HfZr2Se3Te3 in Cm by r2SCAN+D3(BJ) → volume 28 Å³ per atom
(100)-oriented YIr2P2 surface in P4/nmm, 6.1 Å film by HISS → density of states within about 0.2 eV of the Fermi level 0.260 states/eV per atom
Ba2LaTaO6 in R-3, Sc incorporated on the Ba sublattice, 1 in 8 by WC → net spin moment of the cell 1 μB, largest spin moment on one atom 0.400 μB
In4TeS in C2/m by PBEsol+D3(BJ) → density of states within about 0.4 eV of the Fermi level 0.336 states/eV per atom
InAu2SbBi2 in Cm by HSEsol → volume 26 Å³ per atom
Sn3Ge5SeTe7 in P1, P incorporated on the Te sublattice (site 2 of 7), 1 in 14 by MS-PBEl → computed gap between filled and empty levels 0.000 eV
RbAgF2 in R-3m, (10-10) surface, 5.9 Å film by HSE → electron affinity 3.0 eV
CaCdV2O7 in C2 by MACE-MPA-0 (machine-learned potential) → bulk modulus 79 GPa
B5As3Sb2 in C2 by GGA-PBEsol → hole mass (harmonic mean over directions) 0.230 m_e, shear modulus (Hill average) 109.1 GPa, Young's modulus (Hill average) 253.2 GPa, Poisson's ratio (Hill average) 0.161, Vickers hardness (empirical estimate) 16.47 GPa
Sn5Ge3Si4 in P3m1 by GGA-PBEsol → formation energy 0.1 eV per atom
ScAuSnS2Se in Cmcm, (010) surface, 7.0 Å film by vdW-DF2 → computed band gap 1.5 eV
WMoS3Te in Pm, sheet, 2 layers by rev-vdW-DF2 → hole mass (harmonic mean over directions) 2.989 m_e
BaSrZr2O6 in I-42m by MACE-MPA-0 (machine-learned potential) → lowest optical phonon at the zone centre (negative if imaginary) -61.30 cm⁻¹
Nb2CrIr9 in P4/mmm, neutral Ir vacancy (site 3 of 4), 48-atom cell by r²SCAN → density of states within about 0.4 eV of the Fermi level 0.642 states/eV per atom, spin polarisation near the Fermi level 26.77 %, net spin moment of the cell 6.345 μB, largest spin moment on one atom 2.522 μB
La2NiGaSi2 in Imm2, (100) surface, 6.2 Å film by AM05 (remark: doubtful: it includes the strain energy of another functional's geometry) → surface energy 1.4 J/m²
(11-20)-oriented Co2NiCu surface in P3m1, 7.4 Å film by r²SCAN → work function 4.4 eV